Simulation summary

[r2SCAN+rVV10] gaseous zirconium tetrafluoride (ZrF4), Zr atom (bonded to 4 F), isolated, in vacuum: length of the Zr–F bond = 1.90 Å